{"compound": "plasma-free ALD of Ir metal on Ir(111) by successive pulses of IrH(PF₃)₄, O₂ and H₂", "system": "doses: 10 Pa for 2 s then 100 Pa for 10 s then 100 Pa for 10 s, with 5 s purges", "method": "a mean-field microkinetic model on RPBE//rev-vdW-DF2 (worse than guessing on published processes)", "remark": "this model missed its lab check; etching; that may be false, as this functional puts deposition too far uphill; etching may be this functional's error", "net Ir growth per cycle at 100 °C [atoms/nm²]": -40, "net Ir growth per cycle at 200 °C [atoms/nm²]": -1300, "net Ir growth per cycle at 300 °C [atoms/nm²]": -12000, "net Ir growth per cycle at 400 °C [atoms/nm²]": -49000}